Within TPSSh, MgZn$_3$STe$_3$ (space group R3m) (in the unit cell of CdZn$_3$STe$_3$) is found to have a calculated energy gap of 1.90 eV.

Mg$_2$GaBiO$_6$ (space group R3) was studied in HSE06, where its calculated energy gap equals 2.89 eV.

Mg6SO3Se2 (space group P1) was studied in r2SCAN, where its calculated energy gap equals 2.34 eV.

Within GFN1-xTB (tight binding), SiGe (space group P$\bar{6}$m2) is found to have a calculated energy gap of 0.26 eV. Experimentally, Si0.5Ge0.5 (alloy, amorphous) has an optical gap of 1.45 eV (film, hydrogenated a-Si,Ge:H, about 50 at.% Ge, glow discharge, Tauc plot).

Within HSE06, MgOsO$_4$ (space group Pnc2) (remark: doubtful) is found to have a calculated energy gap of 0.82 eV.

Pd$_2$S$_2$IBr$_3$ (space group Pm) was studied in HISS+SOC, where its calculated energy gap equals 0.00 eV.

Within PBEsol, MgTiPd$_2$ (space group Immm) is found to have a calculated energy gap of 0.00 eV.

Within HSE06, NbMoSi2 (space group Imm2) (on the lattice of NbMoAs2) is found to have a calculated energy gap of 0.00 eV.

Within AM05, MgCdSnSeS$_2$ (space group Cm) is found to have a calculated energy gap of 0.39 eV.

MnMo3Co4 (space group I4/mmm) was studied in PBEsol+DMFT, where its calculated energy gap equals 0.00 eV.

CsLuSeTe (space group R3m) was studied in DD-PBE0, where its calculated energy gap equals 2.34 eV.

TaIrRhZn (space group Imm2) was studied in HSE06, where its calculated energy gap equals 0.00 eV.

LiZrIrGe (space group F$\bar{4}$3m) was studied in DD-PBE0, where its calculated energy gap equals 1.87 eV.

inverse Heusler Fe2CoSi (space group F-43m) (+1.5% biaxial strain in the (001) plane, other dimensions held) was studied in HISS, where its calculated energy gap equals 0.00 eV.

CdZn$_3$SeTe$_3$ (space group Amm2) was studied in HSE06, where its calculated energy gap equals 1.77 eV.

Within r2SCAN, MgZn$_4$Se$_3$Te$_2$ (space group R3m) is found to have a calculated energy gap of 1.28 eV.